Crystal, Space group, System, Method, Frequency of the lowest Γ-point optical mode (negative values denote imaginary frequencies) [cm-1]
CaGaH5, P2_1, +1% biaxial strain in the (001) plane, SevenNet-l3i5 (machine-learned potential), 55.26